First-principles data

Crystal	Space group	System	Theory	Remark	Result
CdBeZn2S4	P3m1	in the MgBeZn2S4 lattice	hybrid DFT (HSE06)	without LO-TO splitting	highest zone-center phonon 619 cm⁻¹
K2SrMgP2	P-4m2	-	DFT-PBEsol	-	volume 29 Å³ per atom
Y4SiSeS2	P2/m	-	MS-PBEl	doubtful: it includes the strain energy of another functional's geometry	formation energy -1.7 eV per atom
Sc2RuNi	P4/mmm	-	DFT-PBEsol	without LO-TO splitting	highest zone-center phonon 330 cm⁻¹
Y2SSe2	C2/m	-	DFT (LDA)	-	formation energy -2.1 eV per atom
VPt5	Cmmm	-	SevenNet-0 (machine-learned potential)	-	volume 15 Å³ per atom
Pb2AlNbO6	Fm-3m	strained +2.4% in shear between [001] and [110]	hybrid DFT (HSE06)	-	calculated band gap 3.5 eV
ZrTaC2	R-3m	-	DFT-PBEsol	-	phonon-limited resistivity at 300 K 15 μΩ cm
BaPdZn2Sn	Imm2	at p = 2 GPa	rev-vdW-DF2	-	volume 23 Å³ per atom
SrCd2Sn2	I4/mmm	-	MACE-MPA-0 (machine-learned potential)	-	lowest optical phonon at the zone centre (negative if imaginary) -25.44 cm⁻¹
ordered Mg0.4Zn0.6Se0.8Te0.2	Imm2	at p = 4 GPa	TPSSh	-	calculated band gap 2.3 eV
Ti6PtSn2	P-62m	-	hybrid DFT (HSE06)	-	volume 18 Å³ per atom